Simulation summary

With PET-MAD-S 1.6 (machine-learned potential), we obtain for ZrTa7Si8 (space group Pmmm) a ΔE_f of -0.24 eV per atom.
With r²SCAN+rVV10, we obtain for InB2N3 (space group Fmm2) (remark: doubtful: it includes the strain energy of another functional's geometry) a ΔE_f of -0.41 eV per atom.